amorphous form of InGaZnO$_{4}$, In atom (with a share of the trapped electrons; neighbours O at 2.13, 2.16 and 2.18 Å; nearest metal In at 2.80 Å; 3.43 Å from the defect) at interstitial H (charge -1; as a hydroxyl; nearest metals Zn at 2.2 Å, Ga at 2.4 Å, Ga at 2.6 Å, In at 2.7 Å and Ga at 3.1 Å) by HSE06 ΔSCF on r2SCAN geometries (remark: not checked against measurements; a learned potential made the glass; the structure isn't a minimum in HSE06; metals trap two of the electrons, and in HSE06 such forms are almost never as stable as charge +1; includes a lasting rearrangement of the glass; without the cell's charged background, about 0.2 eV higher per unit of positive charge) -> core-level In 3d binding-energy shift (relative to its element's mean in the defect-free film) 0.05 eV